Calculated properties

DFT (PBEsol) gives HfSn3O8 (Pmmm) an atomic volume of 12.3 Å3/atom.